Mg3ScPt12 in P4/mmm, no. 123, neutral Mg-on-Pt antisite (MgPt) (site 3 of 5), 32-atom cell; PBEsol; density of states within about 0.4 eV of the Fermi level 0.692 states/eV per atom
M-fergusonite LuNbO4, substitutional Mn impurity at the Lu site (MnLu), 1 in 4; r2SCAN; substitution energy 6.4 eV
PtCuAl2 in Fm-3m, no. 225, neutral Pt-on-Cu antisite (PtCu), 32-atom cell; HSE06; density of states within about 0.4 eV of the Fermi level 0.185 states/eV per atom
LaPdP in P63/mmc, no. 194, substitutional Ag impurity at the Pd site (AgPd), 1 in 8; r2SCAN+SOC; substitution energy 1.6 eV
ScClI2 in C2/m; PET-OMat-S+D3(BJ) (machine-learned potential); bulk modulus 13 GPa
BaPt2Al2 in Cmme, Zn substituting for Al (4-fold site), 1 in 12; PBEsol; substitution energy 0.6 eV
hexagonal Ta2N in P-31m, no. 162, substitutional W impurity at the Ta site (WTa), 1 in 18; AM05; density of states within about 0.4 eV of the Fermi level 0.411 states/eV per atom
Mg2ZnS2Se in Cmc21, no. 36; vdW-DF-cx (remark: doubtful: it includes the strain energy of another functional's geometry); energy of formation -1.2 eV/atom
ordered Ta1.5Nb0.5CN in P-6m2, no. 187; PET-OMat-S (machine-learned potential); energy of formation -0.7 eV/atom
AuAgCu2 in P4/mmm, no. 123, neutral vacant Cu site (VCu), 32-atom cell, from the pure elements; TM (remark: doubtful: it includes the strain energy of another functional's geometry); defect formation energy 0.9 eV
ZrCu9In2 in R-3m, neutral In-on-Cu antisite (site 3 of 3), 36-atom cell; PBEsol; density of states within about 0.4 eV of the Fermi level 0.409 states/eV per atom
TiVRu in I4mm, no. 107, substitutional Nb impurity at the Ti site (Nb_Ti), 1 in 9; r2SCAN+SOC; substitution energy 0.5 eV